With DFT (PBEsol), we obtain for a sheet of LaOAt an electron affinity of 2.93 eV. With r2SCAN meta-GGA, we obtain for the (010) surface of Ga3BNAs3 [Cm] (9.1 Å film) an electron affinity of 4.27 eV. Calculations on a two-dimensional structure of triclinic SiAsS [No. 2] (1L) with DFT-LDA yield an electron affinity of 4.14 eV. With r2SCAN meta-GGA, we obtain for the (010) orthorhombic Al₂GaP₂As surface [No. 44] (7.8 Å thick film) an electron affinity of 4.18 eV. With rVV10, we obtain for a sheet of Ge4SSe3 [P21/m] (3 layers) an electron affinity of 3.77 eV. Calculations on the (100) monoclinic YHOSe surface [No. 11] (10.3 Å thick film) with HSE06 hybrid DFT yield an electron affinity of 2.54 eV. With SG4, we obtain for a two-dimensional structure of Ga₂S₃ an electron affinity of 4.54 eV. With rev-vdW-DF2, we obtain for a two-dimensional structure of monoclinic Pb₂HgO₂Cl₂ [No. 12] (number of layers: 2) an electron affinity of 3.64 eV.